Calculated properties

According to WC, RbInS2 (space group I-4m2) (remark: doubtful: it includes the strain energy of another functional's geometry) has a formation energy per atom of -0.92 eV atom⁻¹.
At the HSE level, SrGa4S7 (space group C2/c) (remark: doubtful: it includes the strain energy of another functional's geometry) shows a formation energy per atom of -1.06 eV atom⁻¹.
According to HSE, AlSb2O4Br (space group P4/mmm) has a formation energy per atom of -1.54 eV atom⁻¹.
At the r2SCAN+SOC level, InGa3AlSb5 (space group R3m) shows a formation energy per atom of -0.22 eV atom⁻¹.